DFT results

vdW-DF-cx gives CuMgRhSn (F-43m, cubic) a near-Fermi-level density of states (DOS, window half-width ≈ 0.2 eV) of 0.406 states/eV per atom and a Fermi-surface average of vF of 8.027 10⁵ m/s.